Computed values

crystal & space group & case & functional & remark & result \\
\hline
CdAl4As4Se & #160 & - & PET-OMat-S (machine-learned potential) & - & Voigt–Reuss–Hill shear modulus 33.71 GPa; modulus of elasticity (Hill average) 85.55 GPa; elastic stiffness coefficient c11 112.0 GPa; elastic stiffness coefficient c12 38.09 GPa; elastic stiffness coefficient c13 32.25 GPa; elastic stiffness coefficient c33 126.8 GPa \\
VPd2Au & #123 & uniaxial [100] strain of -0.75% & DFT (r2SCAN) & - & D(E) averaged from about 0.2 eV below to about 0.2 eV above E_F 0.830 states/eV per atom; Fermi velocity averaged over the Fermi surface 4.348 10⁵ m/s; E(ε) − E(0) 0.632 meV per atom; σ (uniaxial, tension positive) -1.819 GPa \\
Sc2P & #129 & - & DFT-PBEsol & - & ρλ perpendicular to the c-axis 11.20 10⁻¹⁶ Ω m²; bulk resistivity × MFP, c direction 76.91 10⁻¹⁶ Ω m²; isotropic Poisson ratio (VRH) 0.217; longitudinal sound speed in the polycrystalline material 7.220 km/s; isotropic aggregate V_S 4.341 km/s; elastic Debye temperature θ_D 546.3 K \\
MgZnSeS & #1 & -2.4% biaxial strain parallel to (001) & DFT-PBEsol & without LO-TO splitting & maximum zone-center phonon frequency (no LO-TO splitting) 357 cm^-1 \\
VWRhAg & #47 & - & MACE-MPA-0 (machine-learned potential) & doubtful: it relaxed to a cell whose proportions differ from the given one's by over 8% & bulk modulus K 204 GPa \\
LaGaOSeS & #11 & - & DFT (r2SCAN) & doubtful & harmonic average of the effective mass of holes over crystal directions 0.615 m_0 \\
Na3AuSe2 & #167 & lattice parameters set to Na3AuS2 values & hybrid DFT (HSE06) & - & calculated direct gap E_g,dir 3.630 eV \\
La2Sc4InGa5 & #139 & - & DFT-PBEsol & - & D(E) averaged from about 0.4 eV below to about 0.4 eV above E_F 0.594 states/eV per atom; Voigt–Reuss–Hill shear modulus 34.58 GPa; modulus of elasticity (Hill average) 89.53 GPa; highest Gamma-point phonon wavenumber of the calculated cell 249.6 cm^-1; LaSc2In3–LaSc2Ga3 mixing energy (P4/mmm endmembers as reference) 13.44 meV per atom; isotropic Poisson ratio (VRH) 0.294 \\
SrCa2O3 & P-3m1 & - & DFT-PBEsol & - & harmonic average of the effective mass of holes over crystal directions 0.812 m_0; Voigt–Reuss–Hill shear modulus 70.76 GPa; modulus of elasticity (Hill average) 173.9 GPa; elastic stiffness coefficient c11 196.6 GPa; elastic stiffness coefficient c12 59.94 GPa \\
Rb2AuBr & #166 & - & GAM & - & ε_s 5.7 \\
Ta2NbRe & #225 & - & hybrid DFT (HSE06) & - & D(E) averaged from about 0.2 eV below to about 0.2 eV above E_F 0.699 states/eV per atom; Fermi velocity averaged over the Fermi surface 6.760 10⁵ m/s \\
Ta2Mn & #139 & - & DFT-PBEsol & - & elastic stiffness coefficient c13 169.9 GPa; elastic stiffness coefficient c33 370.8 GPa; elastic stiffness coefficient c44 94.51 GPa; isotropic Poisson ratio (VRH) 0.314; longitudinal sound speed in the polycrystalline material 4.980 km/s; isotropic aggregate V_S 2.591 km/s \\